First-principles data

- Na2BrF (P4/mmm): PET-MAD-S 1.6 (machine-learned potential) (remark: doubtful: the cell and its end members may not have kept one structure) energy of mixing from NaF and NaBr in the Fm-3m structure 228.5 meV/atom